{"compound": "orthorhombic CaRuZn", "space_group": "Imma", "method": "r2SCAN", "per-atom electron population of the occupied Ru(4d) states": 7.8, "barycentre of the filled part of the Ru 4d band referenced to the Fermi energy [eV]": -2.20, "per-atom electron population of the occupied Zn(3d) states": 10, "barycentre of the filled part of the Zn 3d band referenced to the Fermi energy [eV]": -7.44}
{"compound": "trigonal Na3Tl(TeO3)2", "space_group": "P-3", "method": "r2SCAN", "per-atom electron population of the occupied Te(5p) states": 2.1, "occupied Te 5p band centre relative to the VBM [eV]": -3.93, "per-atom electron population of the occupied O(2p) states": 5.0, "occupied O 2p band centre relative to the VBM [eV]": -2.02}
{"compound": "trigonal Li2SrSiO4 (lithium strontium orthosilicate)", "space_group": "P3121", "method": "r2SCAN", "per-atom electron population of the occupied Si(3p) states": 0.9, "occupied Si 3p band centre relative to the VBM [eV]": -3.23, "per-atom electron population of the occupied O(2p) states": 5.3, "occupied O 2p band centre relative to the VBM [eV]": -1.66}
{"compound": "LaAg2", "space_group": "Cmcm", "method": "r2SCAN", "per-atom electron population of the occupied La(5d) states": 2.5, "barycentre of the filled part of the La 5d band referenced to the Fermi energy [eV]": -2.00, "per-atom electron population of the occupied La(4f) states": 0.2, "barycentre of the filled part of the La 4f band referenced to the Fermi energy [eV]": -1.93, "per-atom electron population of the occupied Ag(4d) states": 9.8, "barycentre of the filled part of the Ag 4d band referenced to the Fermi energy [eV]": -5.05}